Calculations on the reaction [C2H3O2]* + Ru(EtCp)(dmpd) → dmpd* + [C2H3O2]Ru(EtCp)* (Ru(EtCp)(dmpd) = (2,4-dimethylpentadienyl)(ethylcyclopentadienyl)ruthenium) at a full inhibitor layer of acetic acid (bound by AcOH + OH* → C2H3O2* + H2O; 3.4 per nm²) on amorphous SiO2 with 4.1 OH per 100 Å² of surface (10 Pa gas pressure, 1.45 nm² cell) with transition-state theory on rev-vdW-DF2//r²SCAN+rVV10 (remark: not checked against measurements; a higher saddle may lie on the way; crowded by its periodic images; from a constrained structure, not a true saddle; one patch of a glass that a learned potential made; the slab has a lower form; with estimated vibrations) yield a common logarithm of the forward reaction rate coefficient (per second, from the adsorbed state) at 250 °C of -16.0.